DFT results

1. MnIr4 (I4/m): MACE-MPA-0 (machine-learned potential) (remark: not the ground state) shear modulus (VRH average) 181.8 GPa, isotropic Young's modulus in the Voigt–Reuss–Hill (VRH) scheme 460.0 GPa, C11 550.8 GPa, C12 221.7 GPa, C13 229.0 GPa, C33 481.4 GPa
2. Ta5Ti6NbAl12 (I4/mmm): PET-OMAD-S (machine-learned potential) shear modulus (VRH average) 64.93 GPa, isotropic Young's modulus in the Voigt–Reuss–Hill (VRH) scheme 167.0 GPa, highest Gamma-point phonon wavenumber of the calculated cell 348.4 cm⁻¹, TiNbAl2–TaTiAl2 mixing energy (P4/mmm endmembers as reference) -0.025 meV/atom, Poisson's ratio (Voigt–Reuss–Hill average) 0.286
3. Pt4NiAl2Co3 (Amm2): PET-OMat-S (machine-learned potential) shear modulus (VRH average) 83.61 GPa, isotropic Young's modulus in the Voigt–Reuss–Hill (VRH) scheme 218.4 GPa, highest Gamma-point phonon wavenumber of the calculated cell 313.8 cm⁻¹, Poisson's ratio (Voigt–Reuss–Hill average) 0.306, polycrystalline P-wave velocity 4.744 km/s, polycrystalline shear wave velocity 2.507 km/s
4. InSiTe3 (C2/m): MACE-MPA-0+D3(BJ) (machine-learned potential) shear modulus (VRH average) 13.46 GPa, isotropic Young's modulus in the Voigt–Reuss–Hill (VRH) scheme 35.33 GPa, Poisson's ratio (Voigt–Reuss–Hill average) 0.313
5. Ru3CuNiAl5 (Pm): PET-OMat-S (machine-learned potential) shear modulus (VRH average) 96.25 GPa, isotropic Young's modulus in the Voigt–Reuss–Hill (VRH) scheme 242.7 GPa, highest Gamma-point phonon wavenumber of the calculated cell 415.9 cm⁻¹, Ru3Ni2Al5–Ru3Cu2Al5 mixing energy (P2/m endmembers as reference) -2.557 meV/atom, Poisson's ratio (Voigt–Reuss–Hill average) 0.261, polycrystalline P-wave velocity 6.495 km/s
6. Mo2WPt6Cu2Ni (Amm2): EAM (force field) shear modulus (VRH average) 44.04 GPa, isotropic Young's modulus in the Voigt–Reuss–Hill (VRH) scheme 122.8 GPa, highest Gamma-point phonon wavenumber of the calculated cell 207.8 cm⁻¹, Mo2WPt6Cu3–Mo2WPt6Ni3 mixing energy (Cmmm endmembers as reference) 1.070 meV/atom, Poisson's ratio (Voigt–Reuss–Hill average) 0.394, polycrystalline P-wave velocity 3.896 km/s
7. W6Ag (C2/m): PET-OMat-S (machine-learned potential) shear modulus (VRH average) 96.37 GPa, isotropic Young's modulus in the Voigt–Reuss–Hill (VRH) scheme 257.5 GPa, Poisson's ratio (Voigt–Reuss–Hill average) 0.336, polycrystalline P-wave velocity 4.710 km/s, polycrystalline shear wave velocity 2.340 km/s, Debye temperature derived from elastic moduli 308.2 K
8. V2IrTe6 (C2/m): MACE-MPA-0 (machine-learned potential) shear modulus (VRH average) 25.47 GPa, isotropic Young's modulus in the Voigt–Reuss–Hill (VRH) scheme 66.65 GPa, Poisson's ratio (Voigt–Reuss–Hill average) 0.308, polycrystalline P-wave velocity 3.453 km/s, polycrystalline shear wave velocity 1.818 km/s, Debye temperature derived from elastic moduli 205.9 K
9. HfZr2Ru3 (P-3m1): PET-MAD-S 1.6 (machine-learned potential) shear modulus (VRH average) 64.30 GPa, isotropic Young's modulus in the Voigt–Reuss–Hill (VRH) scheme 165.6 GPa, C11 210.7 GPa, C12 79.08 GPa, C13 99.11 GPa, C33 193.4 GPa
10. ordered BaLaSb0.5As0.5 (Cmcm): PET-OMat-S (machine-learned potential) shear modulus (VRH average) 15.30 GPa, isotropic Young's modulus in the Voigt–Reuss–Hill (VRH) scheme 39.18 GPa, highest Gamma-point phonon wavenumber of the calculated cell 115.9 cm⁻¹, BaLaSb–BaLaAs mixing energy (I4/mmm endmembers as reference) 11.75 meV/atom, Poisson's ratio (Voigt–Reuss–Hill average) 0.280, polycrystalline P-wave velocity 2.977 km/s
11. ordered HgSi0.5Ge0.5O3 (R-3): MACE-MPA-0 (machine-learned potential) shear modulus (VRH average) 76.31 GPa, isotropic Young's modulus in the Voigt–Reuss–Hill (VRH) scheme 200.5 GPa, highest Gamma-point phonon wavenumber of the calculated cell 659.2 cm⁻¹, HgGeO3–HgSiO3 mixing energy (R-3c endmembers as reference) 2.836 meV/atom, Poisson's ratio (Voigt–Reuss–Hill average) 0.314, polycrystalline P-wave velocity 5.510 km/s
12. NaPb4B3N6 (Im-3m): HISS shear modulus (VRH average) 42.06 GPa, isotropic Young's modulus in the Voigt–Reuss–Hill (VRH) scheme 108.6 GPa, C11 145.4 GPa, C12 57.10 GPa, C44 40.71 GPa, Poisson's ratio (Voigt–Reuss–Hill average) 0.291
13. IrRh4In5 (P4/mmm): MACE-MPA-0 (machine-learned potential) shear modulus (VRH average) 45.53 GPa, isotropic Young's modulus in the Voigt–Reuss–Hill (VRH) scheme 123.9 GPa, C11 178.5 GPa, C12 132.0 GPa, C13 136.5 GPa, C33 172.4 GPa
14. Ag2HgSnS2Se2 (Fmm2): SevenNet-0 (machine-learned potential) shear modulus (VRH average) 4.82 GPa, isotropic Young's modulus in the Voigt–Reuss–Hill (VRH) scheme 13.92 GPa, Poisson's ratio (Voigt–Reuss–Hill average) 0.446
15. ordered Ba0.5Sr1.5CuAsO (Pm): HSE06 shear modulus (VRH average) 35.32 GPa, isotropic Young's modulus in the Voigt–Reuss–Hill (VRH) scheme 87.89 GPa, Ba2CuAsO–Sr2CuAsO mixing energy (P21/m endmembers as reference) 17.38 meV/atom, Poisson's ratio (Voigt–Reuss–Hill average) 0.244, polycrystalline P-wave velocity 4.430 km/s, polycrystalline shear wave velocity 2.578 km/s
16. Mg2Sb3As (Cm): PET-OMAD-S (machine-learned potential) shear modulus (VRH average) 20.74 GPa, isotropic Young's modulus in the Voigt–Reuss–Hill (VRH) scheme 53.82 GPa, highest Gamma-point phonon wavenumber of the calculated cell 283.1 cm⁻¹, MgSb2–MgAs2 mixing energy (Cmce endmembers as reference) 8.633 meV/atom, Poisson's ratio (Voigt–Reuss–Hill average) 0.297, polycrystalline P-wave velocity 3.732 km/s
17. Sc3Mn2IrGe3 (Amm2): PET-OMat-S (machine-learned potential) shear modulus (VRH average) 64.59 GPa, isotropic Young's modulus in the Voigt–Reuss–Hill (VRH) scheme 162.6 GPa, Poisson's ratio (Voigt–Reuss–Hill average) 0.259, polycrystalline P-wave velocity 5.217 km/s, polycrystalline shear wave velocity 2.976 km/s, Debye temperature derived from elastic moduli 386.3 K
18. Fe3InPb2 (Cmmm): PET-OMat-S (machine-learned potential) shear modulus (VRH average) 38.78 GPa, isotropic Young's modulus in the Voigt–Reuss–Hill (VRH) scheme 98.65 GPa, Poisson's ratio (Voigt–Reuss–Hill average) 0.272, polycrystalline P-wave velocity 3.549 km/s, polycrystalline shear wave velocity 1.986 km/s, Debye temperature derived from elastic moduli 244.1 K
19. Cs2MnBr6 (Fm-3m): MACE-MPA-0 (machine-learned potential) shear modulus (VRH average) 4.68 GPa, isotropic Young's modulus in the Voigt–Reuss–Hill (VRH) scheme 11.47 GPa, C11 12.49 GPa, C12 4.14 GPa, C44 5.06 GPa, Poisson's ratio (Voigt–Reuss–Hill average) 0.224
20. GaAl3P3Bi (R3m): HISS shear modulus (VRH average) 47.77 GPa, isotropic Young's modulus in the Voigt–Reuss–Hill (VRH) scheme 119.7 GPa, C11 151.3 GPa, C12 48.41 GPa, C13 41.18 GPa, C33 161.0 GPa
21. Ni3PdPt4Bi8 (P-3m1): PET-OMat-S (machine-learned potential) shear modulus (VRH average) 27.96 GPa, isotropic Young's modulus in the Voigt–Reuss–Hill (VRH) scheme 76.26 GPa, C11 123.2 GPa, C12 77.56 GPa, C13 72.24 GPa, C33 151.2 GPa
22. RbNa2P (Pmmn): PBEsol shear modulus (VRH average) 9.80 GPa, isotropic Young's modulus in the Voigt–Reuss–Hill (VRH) scheme 24.71 GPa, Poisson's ratio (Voigt–Reuss–Hill average) 0.260, polycrystalline P-wave velocity 3.624 km/s, polycrystalline shear wave velocity 2.063 km/s, Debye temperature derived from elastic moduli 221.5 K
23. ordered Mg0.2Hg0.8Se0.2Te0.8 (Imm2): PBEsol shear modulus (VRH average) 13.62 GPa, isotropic Young's modulus in the Voigt–Reuss–Hill (VRH) scheme 36.88 GPa, Poisson's ratio (Voigt–Reuss–Hill average) 0.354, polycrystalline P-wave velocity 2.905 km/s, polycrystalline shear wave velocity 1.379 km/s, Debye temperature derived from elastic moduli 144.2 K
24. ordered Al0.5Ga0.5BiO4 (Immm): vdW-DF3-opt2 shear modulus (VRH average) 75.95 GPa, isotropic Young's modulus in the Voigt–Reuss–Hill (VRH) scheme 198.0 GPa, highest Gamma-point phonon wavenumber of the calculated cell 671.7 cm⁻¹, Poisson's ratio (Voigt–Reuss–Hill average) 0.304, polycrystalline P-wave velocity 5.966 km/s, polycrystalline shear wave velocity 3.168 km/s
25. ZrPt2S2Se4 (Cm): PET-MAD-S 1.6+D3(BJ) (machine-learned potential) shear modulus (VRH average) 19.71 GPa, isotropic Young's modulus in the Voigt–Reuss–Hill (VRH) scheme 50.05 GPa, Poisson's ratio (Voigt–Reuss–Hill average) 0.269
26. Ag2CdGeSeTe3 (Cm): SevenNet-0 (machine-learned potential) shear modulus (VRH average) 8.62 GPa, isotropic Young's modulus in the Voigt–Reuss–Hill (VRH) scheme 24.08 GPa, Poisson's ratio (Voigt–Reuss–Hill average) 0.397, polycrystalline P-wave velocity 2.990 km/s, polycrystalline shear wave velocity 1.235 km/s, Debye temperature derived from elastic moduli 131.5 K
27. ordered In0.2Ga0.8P0.6As0.4 (Imm2): PET-MAD-S 1.6 (machine-learned potential) shear modulus (VRH average) 41.45 GPa, isotropic Young's modulus in the Voigt–Reuss–Hill (VRH) scheme 103.5 GPa, highest Gamma-point phonon wavenumber of the calculated cell 361.7 cm⁻¹, Poisson's ratio (Voigt–Reuss–Hill average) 0.248, estimated Vickers hardness (empirical correlation) 6.259 GPa, polycrystalline P-wave velocity 5.110 km/s
28. ordered Cs1.5K0.5AgSb (Pm): r2SCAN shear modulus (VRH average) 6.19 GPa, isotropic Young's modulus in the Voigt–Reuss–Hill (VRH) scheme 16.45 GPa, Poisson's ratio (Voigt–Reuss–Hill average) 0.328, polycrystalline P-wave velocity 2.298 km/s, polycrystalline shear wave velocity 1.162 km/s, Debye temperature derived from elastic moduli 112.8 K
29. BiSbSSe2 (Pm): LDA shear modulus (VRH average) 29.15 GPa, isotropic Young's modulus in the Voigt–Reuss–Hill (VRH) scheme 72.53 GPa, highest Gamma-point phonon wavenumber of the calculated cell 243.8 cm⁻¹, Poisson's ratio (Voigt–Reuss–Hill average) 0.244
30. MgZn2S2Te (Imm2): PET-OMat-S (machine-learned potential) shear modulus (VRH average) 22.14 GPa, isotropic Young's modulus in the Voigt–Reuss–Hill (VRH) scheme 58.35 GPa, Poisson's ratio (Voigt–Reuss–Hill average) 0.318, polycrystalline P-wave velocity 4.573 km/s, polycrystalline shear wave velocity 2.365 km/s, Debye temperature derived from elastic moduli 272.4 K
31. Rb2TiCl4Br2 (I4/mmm): PET-OMat-S (machine-learned potential) shear modulus (VRH average) 4.76 GPa, isotropic Young's modulus in the Voigt–Reuss–Hill (VRH) scheme 12.30 GPa, C11 17.70 GPa, C12 5.33 GPa, C13 7.36 GPa, C33 13.50 GPa
32. GaSe (Cm): PET-MAD-S 1.6+D3(BJ) (machine-learned potential) shear modulus (VRH average) 19.32 GPa, isotropic Young's modulus in the Voigt–Reuss–Hill (VRH) scheme 48.37 GPa, Poisson's ratio (Voigt–Reuss–Hill average) 0.252